DFT results

Mg₄CoPt₄Sn₆ (space group R3m) by DFT (PBE) -> formation energy from the elements -0.5 eV atom⁻¹